DFT results

r²SCAN+rVV10//rev-vdW-DF2 run on MoF₂(a) → MoF(a) + F(a) on the Mo(110) facet (remark: this method puts whole depositions too far uphill) finished: reaction energy for separately adsorbed reactants and products = 0.25 eV